{"compound": "CoPdP", "space_group": "P4/nmm", "system": "(100) slab, 5.3 Å film", "method": "optB88-vdW", "density of states within about 0.2 eV of the Fermi level [states/eV per atom]": 0.551}
{"compound": "Mg₂NiAg", "space_group": "P4/mmm", "system": "(110) slab, 15.2 Å film", "method": "r2SCAN", "density of states within about 0.2 eV of the Fermi level [states/eV per atom]": 0.481}
{"compound": "Au4Cu3", "space_group": "I4/mmm", "method": "HSE06", "density of states within about 0.2 eV of the Fermi level [states/eV per atom]": 0.236}
{"compound": "HfRhPdSn", "space_group": "F4̄3m", "system": "(110) slab, 9.2 Å film", "method": "HSE06", "density of states within about 0.2 eV of the Fermi level [states/eV per atom]": 0.467}
{"compound": "Hf₂Mo₃Ge₄", "space_group": "P2₁/c", "system": "(010) slab, 10.2 Å film", "method": "PBEsol", "density of states within about 0.2 eV of the Fermi level [states/eV per atom]": 0.589}
{"compound": "YTaGe", "space_group": "P4/nmm", "system": "(100) slab, 4.0 Å film", "method": "PBEsol", "density of states within about 0.2 eV of the Fermi level [states/eV per atom]": 1.182}
{"compound": "HfV₂WN₂", "space_group": "P4mm", "system": "(110) slab, 6.5 Å film", "method": "r2SCAN", "density of states within about 0.2 eV of the Fermi level [states/eV per atom]": 0.619}
{"compound": "ZrTiGe", "space_group": "I4/mmm", "system": "(001) slab, 14.8 Å film", "method": "HISS", "density of states within about 0.2 eV of the Fermi level [states/eV per atom]": 0.658}
{"compound": "YScAgCu", "space_group": "F4̄3m", "system": "(110) slab, 7.2 Å film", "method": "LDA", "density of states within about 0.2 eV of the Fermi level [states/eV per atom]": 0.999}
{"compound": "Y₃RhGa₃Sn₂", "system": "(101̄0) slab, about 12 Å thick (on the ordered crystal's own axes), with Ge for the outermost Sn", "method": "HSE06", "density of states within about 0.2 eV of the Fermi level [states/eV per atom]": 0.263}
{"compound": "Ca4InSb", "space_group": "P4/mmm", "method": "r2SCAN+SOC", "density of states within about 0.2 eV of the Fermi level [states/eV per atom]": 0.269}
{"compound": "BaMgAu", "space_group": "P4/nmm", "system": "(101) slab, 11.9 Å film", "method": "r2SCAN+SOC", "density of states within about 0.2 eV of the Fermi level [states/eV per atom]": 0.732}
{"compound": "C54 TiSi2", "space_group": "Fddd", "system": "(110) surface, 6.2 Å film", "method": "HSE06", "density of states within about 0.2 eV of the Fermi level [states/eV per atom]": 0.294}
{"compound": "V4MoMn5", "space_group": "P4/mmm", "system": "(101) surface, 11.2 Å film", "method": "LDA", "density of states within about 0.2 eV of the Fermi level [states/eV per atom]": 0.799}
{"compound": "ScHfAu₄", "space_group": "P4/mmm", "system": "(110) slab, 5.0 Å film", "method": "r2SCAN", "density of states within about 0.2 eV of the Fermi level [states/eV per atom]": 0.643}
{"compound": "Pt₄NiAg", "space_group": "P4/mmm", "system": "(110) slab, 3.9 Å film", "method": "PBEsol", "density of states within about 0.2 eV of the Fermi level [states/eV per atom]": 1.560, "spin polarisation near the Fermi level [%]": -16.80, "largest spin moment on one atom [μB]": 0.716}
{"compound": "PdPtSb₂", "space_group": "P3̄m1", "system": "(101̄0) slab, 14.3 Å film", "method": "PBEsol", "density of states within about 0.2 eV of the Fermi level [states/eV per atom]": 0.489}
{"compound": "La₂GaAl₅", "space_group": "Amm2", "system": "(010) slab, 13.2 Å film", "method": "HSEsol+SOC", "remark": "doubtful", "density of states within about 0.2 eV of the Fermi level [states/eV per atom]": 0.367}
{"compound": "Nb₂PdSi₂", "space_group": "P4/mbm", "system": "(100) slab, 15.9 Å film", "method": "r2SCAN+SOC", "density of states within about 0.2 eV of the Fermi level [states/eV per atom]": 0.686}
{"compound": "LaSc₂Ga₄", "space_group": "Immm", "system": "(100) slab, 8.1 Å film", "method": "r2SCAN+SOC", "density of states within about 0.2 eV of the Fermi level [states/eV per atom]": 0.848}
{"compound": "ZrRuIn", "system": "(010) slab, about 12 Å thick ({001} on the underlying tetragonal axes)", "method": "HSE12s", "density of states within about 0.2 eV of the Fermi level [states/eV per atom]": 0.710}
{"compound": "TmAu₂", "space_group": "I4/mmm", "method": "PBEsol+SOC", "density of states within about 0.2 eV of the Fermi level [states/eV per atom]": 3.038, "largest spin moment on one atom [μB]": 1.273, "largest orbital moment on one atom, in size [μB]": 2.446}
{"compound": "Pt₄Ag", "space_group": "C2/m", "system": "(001) slab, 12.0 Å film", "method": "r2SCAN", "density of states within about 0.2 eV of the Fermi level [states/eV per atom]": 1.371}
{"compound": "TaRh", "space_group": "Pmma", "system": "(100) slab, 6.8 Å film", "method": "HSE06", "density of states within about 0.2 eV of the Fermi level [states/eV per atom]": 0.953}
{"compound": "NiCu₄", "system": "(110) slab, about 8 Å thick ({210} on the underlying cubic axes), with Ir for the outermost Cu", "method": "PBEsol", "density of states within about 0.2 eV of the Fermi level [states/eV per atom]": 1.320, "spin polarisation near the Fermi level [%]": -52.35, "largest spin moment on one atom [μB]": 0.639}
{"compound": "Au₆Ag₅Sn", "system": "(010) slab, about 9 Å thick ({11-20} on the underlying hexagonal axes), with Cu for the outermost Ag", "method": "r2SCAN", "density of states within about 0.2 eV of the Fermi level [states/eV per atom]": 0.284}
{"compound": "V₂MoCr", "space_group": "Fm3̄m", "system": "(110) slab, 10.5 Å film", "method": "LDA", "density of states within about 0.2 eV of the Fermi level [states/eV per atom]": 1.030}
{"compound": "B11 TiAg", "system": "(101) slab, 10.8 Å film", "method": "r2SCAN+SOC", "remark": "doubtful", "density of states within about 0.2 eV of the Fermi level [states/eV per atom]": 0.739}
{"compound": "Au₉Sn", "space_group": "C2/m", "system": "(100) slab, 14.0 Å film", "method": "HSE06", "remark": "doubtful", "density of states within about 0.2 eV of the Fermi level [states/eV per atom]": 0.225}
{"compound": "WCr₄", "space_group": "I4/m", "method": "HSE06", "density of states within about 0.2 eV of the Fermi level [states/eV per atom]": 0.416}
{"compound": "WRh2Co", "system": "(100) film, about 8 Å thick ({0001} on the underlying hexagonal axes), with Mo for the outermost Co", "method": "HSE06", "density of states within about 0.2 eV of the Fermi level [states/eV per atom]": 0.533, "spin polarisation near the Fermi level [%]": -0.86, "largest spin moment on one atom [μB]": 2.061}
{"compound": "Ti2TaMn", "space_group": "P4/mmm", "system": "(110) surface, 16.8 Å film", "method": "HSE06", "density of states within about 0.2 eV of the Fermi level [states/eV per atom]": 0.625}